DFT results

r²SCAN predicts that Al₂Ca₃SrSi₆ [P-3m1] has a ρ of 2.68 g cm⁻³, an energy relative to the most stable decomposition products of 68 meV per atom, a cohesive energy (E_coh) of 4.00 eV per atom and a total density of states (TDOS) at E_F of 0.32 per eV per atom.

r²SCAN predicts that CrTl₂LiF₆ [P-3m1] has a ρ of 6.87 g cm⁻³, an energy relative to the most stable decomposition products of -15 meV per atom and a cohesive energy (E_coh) of 4.14 eV per atom.

r²SCAN predicts that Zn7InCrSn3ON11 [Pmn21] has a ρ of 6.21 g cm⁻³, an energy relative to the most stable decomposition products of 33 meV per atom and a cohesive energy (E_coh) of 3.62 eV per atom.

r²SCAN+U predicts that BiNiO4 [I41md] has a ρ of 7.82 g cm⁻³ and an energy relative to the most stable decomposition products of 97 meV per atom.

vdW-DF-cx gives mitrofanovite Pt₃Te₄ a ρ of 11.15 g cm⁻³, an energy relative to the most stable decomposition products of -6 meV per atom and a total density of states (TDOS) at E_F of 0.30 per eV per atom.

r²SCAN gives Ga₃BeNi₇Ti [P2/m] a ρ of 8.24 g cm⁻³, an energy relative to the most stable decomposition products of 105 meV per atom, a cohesive energy (E_coh) of 4.46 eV per atom and a total density of states (TDOS) at E_F of 0.69 per eV per atom.

r²SCAN predicts that LiAu2 [R-3m] has a ρ of 13.71 g cm⁻³, an energy relative to the most stable decomposition products of 96 meV per atom, a cohesive energy (E_coh) of 3.12 eV per atom and a total density of states (TDOS) at E_F of 0.26 per eV per atom.

r²SCAN+U gives Ba3CdCo2O6 [C2] a ρ of 5.76 g cm⁻³ and an energy relative to the most stable decomposition products of 30 meV per atom.

r²SCAN predicts that SnMgBa [P4/nmm] has a ρ of 4.67 g cm⁻³, a cohesive energy (E_coh) of 3.02 eV per atom and a total density of states (TDOS) at E_F of 0.084 per eV per atom.

r²SCAN predicts that Be₃Pd₂Si [R-3m] has a ρ of 6.91 g cm⁻³, an energy relative to the most stable decomposition products of 61 meV per atom, a cohesive energy (E_coh) of 4.41 eV per atom and a total density of states (TDOS) at E_F of 0.17 per eV per atom.

r²SCAN+rVV10 predicts that La₂Ba₃Ge₂Se₄ [R-3m] has a ρ of 5.62 g cm⁻³ and a total density of states (TDOS) at E_F of 0.27 per eV per atom.

r²SCAN gives In₄Rb₉As₇ [P-1] a ρ of 4.10 g cm⁻³, an energy relative to the most stable decomposition products of 25 meV per atom and a cohesive energy (E_coh) of 2.39 eV per atom.

r²SCAN predicts that SrZnOTe [P63mc] has a ρ of 5.24 g cm⁻³, an energy relative to the most stable decomposition products of 7 meV per atom and a cohesive energy (E_coh) of 3.91 eV per atom.

GGA-PBEsol predicts that InCa₃O₄ [Pm-3m] has a ρ of 4.48 g cm⁻³, an energy relative to the most stable decomposition products of 106 meV per atom and a total density of states (TDOS) at E_F of 0.11 per eV per atom.

r²SCAN+rVV10 predicts that MgSb₂S₄ [Pnma] has a ρ of 4.14 g cm⁻³, an energy relative to the most stable decomposition products of 4 meV per atom and a cohesive energy (E_coh) of 3.53 eV per atom.

r²SCAN gives CaB₂C₁₆ [C2/m] a ρ of 1.94 g cm⁻³, an energy relative to the most stable decomposition products of 53 meV per atom, a cohesive energy (E_coh) of 7.24 eV per atom and a total density of states (TDOS) at E_F of 0.00 per eV per atom.

r²SCAN gives lutetium(III) oxide [R-3c] a ρ of 9.72 g cm⁻³, an energy relative to the most stable decomposition products of 44 meV per atom and a cohesive energy (E_coh) of 7.25 eV per atom. Experiment gives Lu2O3 (Ia-3) a density of 9.4 g/cm³ (powder).

r²SCAN predicts that Zr₂CN [C2/m] has a ρ of 6.88 g cm⁻³, an energy relative to the most stable decomposition products of 9 meV per atom, a cohesive energy (E_coh) of 7.47 eV per atom and a total density of states (TDOS) at E_F of 0.23 per eV per atom.

r²SCAN+rVV10 predicts that Rb7Na3Er4(IO3)F21 [R3] has a ρ of 4.76 g cm⁻³.

r²SCAN+U gives Bi2NiMnO6 [P21/c] a ρ of 8.99 g cm⁻³ and an energy relative to the most stable decomposition products of 19 meV per atom.

r²SCAN predicts that Ti2AlC MAX phase [P63/mmc] has a ρ of 4.04 g cm⁻³, an energy relative to the most stable decomposition products of -13 meV per atom, a cohesive energy (E_coh) of 5.93 eV per atom and a total density of states (TDOS) at E_F of 0.31 per eV per atom. When Ti2AlC (P63/mmc) is measured, the density is 4.1 g/cm³ (211 MAX phase).

r²SCAN+rVV10 gives Ge(SO4)2 [C2/c] a ρ of 3.11 g cm⁻³, an energy relative to the most stable decomposition products of 67 meV per atom and a cohesive energy (E_coh) of 4.37 eV per atom. When Ge(SO4)2 (phase not stated) is measured, the density is 3.92 g/cm³.

r²SCAN+D4 predicts that GeSbTe₃ [R3m] has a ρ of 6.32 g cm⁻³, an energy relative to the most stable decomposition products of 51 meV per atom and a total density of states (TDOS) at E_F of 0.51 per eV per atom.

r²SCAN gives MoSr₃O₆ [P2₁/c] a ρ of 5.32 g cm⁻³, an energy relative to the most stable decomposition products of -18 meV per atom and a cohesive energy (E_coh) of 5.68 eV per atom.

rev-vdW-DF2 gives ZnSrOSe [Cmcm] a ρ of 5.43 g cm⁻³ and an energy relative to the most stable decomposition products of 74 meV per atom.

r²SCAN+rVV10 predicts that Cs₇O₂I₃ [Cmmm] has a ρ of 4.60 g cm⁻³, an energy relative to the most stable decomposition products of 47 meV per atom and a cohesive energy (E_coh) of 2.79 eV per atom.

r²SCAN predicts that ZnHf2Se4 [Fd-3m] has a ρ of 7.55 g cm⁻³, an energy relative to the most stable decomposition products of 121 meV per atom, a cohesive energy (E_coh) of 4.69 eV per atom and a total density of states (TDOS) at E_F of 0.54 per eV per atom.

rev-vdW-DF2 gives Ba₈Bi₃C₆H₆Te₃I₄F₁₅ [P3] a ρ of 5.28 g cm⁻³ and an energy relative to the most stable decomposition products of 30 meV per atom.

r²SCAN gives Fe₂BaN₂ [Cmmm] a ρ of 5.47 g cm⁻³, an energy relative to the most stable decomposition products of 457 meV per atom and a cohesive energy (E_coh) of 4.24 eV per atom.

r²SCAN+rVV10 predicts that PbGeTeSe [R3m] has a ρ of 7.14 g cm⁻³ and a cohesive energy (E_coh) of 3.40 eV per atom.

r²SCAN predicts that Cd₄Sr₄Na₁₂GeTe₁₂ [I23] has a ρ of 4.28 g cm⁻³, an energy relative to the most stable decomposition products of 118 meV per atom and a cohesive energy (E_coh) of 2.75 eV per atom.

r²SCAN+U gives HfMnLa₂O₆ [P2₁/c] a ρ of 7.37 g cm⁻³ and an energy relative to the most stable decomposition products of -2 meV per atom.